Computed values

compound & symmetry & case & functional & nearest-neighbour K–Se distance, charge state 0 [Å] & off-center displacement of K (charge state 0) [Å] & nearest-neighbour K–Se distance, charge state -2 [Å] & off-center displacement of K (charge state -2) [Å] \\
\hline
orthorhombic Sb2Se3 & Pnma & K on Sb's site, on the 4c site with 6 Se neighbours at a mean 2.95 Å & HSE06 & 3.08 & 0.70 & 3.12 & 0.49 \\